* gaseous α-terpinene, name: 1-isopropyl-4-methyl-1,3-cyclohexadiene: binary-encounter-Bethe (BEB) theory on Hartree-Fock orbitals with an ωB97M-V threshold (remark: not checked against measurements) electron-impact ionization rate coefficient (Maxwellian electrons, kT = 2 eV) 8.5e-16 m³/s, electron-impact ionization rate coefficient (Maxwellian electrons, kT = 3 eV) 5.4e-15 m³/s, electron-impact ionization rate coefficient (Maxwellian electrons, kT = 5 eV) 3.2e-14 m³/s, electron-impact ionization rate coefficient (Maxwellian electrons, kT = 10 eV) 1.6e-13 m³/s
* gaseous FCO, name: fluoroformyl radical: binary-encounter-Bethe (BEB) theory on Hartree-Fock orbitals with an ωB97M-V threshold (remark: not checked against measurements) electron-impact ionization rate coefficient (Maxwellian electrons, kT = 2 eV) 2e-17 m³/s, electron-impact ionization rate coefficient (Maxwellian electrons, kT = 3 eV) 2.2e-16 m³/s, electron-impact ionization rate coefficient (Maxwellian electrons, kT = 5 eV) 2e-15 m³/s, electron-impact ionization rate coefficient (Maxwellian electrons, kT = 10 eV) 1.5e-14 m³/s